Simulation summary

* Ag4Ca2Ba (Immm, no. 71): DFT (r2SCAN) plasma frequency 3.83 eV, rms Fermi velocity 6.10 ×10⁵ m/s, resistivity times mean free path 21.9 ×10⁻¹⁶ Ω m², lowest plasma frequency 3.45 eV, highest plasma frequency 4.23 eV, resistivity times mean free path along best axis 18.8 ×10⁻¹⁶ Ω m²
* Mo3N2 (R-3m, no. 166): DFT (r2SCAN) plasma frequency 5.68 eV, rms Fermi velocity 5.26 ×10⁵ m/s, resistivity times mean free path 8.53 ×10⁻¹⁶ Ω m², lowest plasma frequency 4.48 eV, highest plasma frequency 6.20 eV, resistivity times mean free path along best axis 7.47 ×10⁻¹⁶ Ω m²
* Ca2TaPt3Ge4 (P-4m2): DFT (r2SCAN) plasma frequency 3.44 eV, rms Fermi velocity 4.79 ×10⁵ m/s, resistivity times mean free path 22.9 ×10⁻¹⁶ Ω m², lowest plasma frequency 1.16 eV, highest plasma frequency 4.13 eV, resistivity times mean free path along best axis 16.4 ×10⁻¹⁶ Ω m²
* Al6AgBa (P4/mmm, no. 123): DFT (r2SCAN) plasma frequency 4.43 eV, rms Fermi velocity 7.53 ×10⁵ m/s, resistivity times mean free path 20.4 ×10⁻¹⁶ Ω m², lowest plasma frequency 3.10 eV, highest plasma frequency 4.97 eV, resistivity times mean free path along best axis 16.4 ×10⁻¹⁶ Ω m²
* AgCu3 (P4/nmm, no. 129): DFT (r2SCAN) plasma frequency 8.62 eV, rms Fermi velocity 11.4 ×10⁵ m/s, resistivity times mean free path 7.69 ×10⁻¹⁶ Ω m², lowest plasma frequency 8.38 eV, highest plasma frequency 8.73 eV, resistivity times mean free path along best axis 7.31 ×10⁻¹⁶ Ω m²
* OsEuO4 (P-1, no. 2): DFT (r2SCAN) plasma frequency 0.44 eV, rms Fermi velocity 0.51 ×10⁵ m/s, resistivity times mean free path 149 ×10⁻¹⁶ Ω m², lowest plasma frequency 0.41 eV, highest plasma frequency 0.48 eV, resistivity times mean free path along best axis 133 ×10⁻¹⁶ Ω m²
* Cu2NiCa2 (Immm, no. 71): DFT (r2SCAN) plasma frequency 4.73 eV, rms Fermi velocity 5.82 ×10⁵ m/s, resistivity times mean free path 13.1 ×10⁻¹⁶ Ω m², lowest plasma frequency 3.81 eV, highest plasma frequency 5.45 eV, resistivity times mean free path along best axis 9.91 ×10⁻¹⁶ Ω m²
* CuRh2CoLa8 (P2/m, no. 10): DFT (r2SCAN) plasma frequency 2.09 eV, rms Fermi velocity 2.36 ×10⁵ m/s, resistivity times mean free path 29.4 ×10⁻¹⁶ Ω m², lowest plasma frequency 1.88 eV, highest plasma frequency 2.34 eV, resistivity times mean free path along best axis 24.4 ×10⁻¹⁶ Ω m²